{"compound": "K₃P", "space_group": "P6₃/mmc, hexagonal", "system": "element: P", "method": "BSE on r2SCAN", "E_CBM − E_peak for the first P K-edge XANES peak (BSE) [eV]": -0.7, "X-ray linear dichroism (XLD) at the phosphorus K edge [Mb]": 0.110}